Computed values

- loss of one I atom from adsorbed AlBr2I to the surface, forming AlBr2* and I*, on Al-terminated Al3Ta(110): rev-vdW-DF2 d_TS(Al-I), breaking bond 4.92 Å, magnitude of the imaginary vibrational wavenumber at the saddle point, slab kept rigid 18 cm-1, net Bader charge of the adsorbate at the transition state -1.10 e, zero-point energy contribution to the forward activation barrier 0.00 eV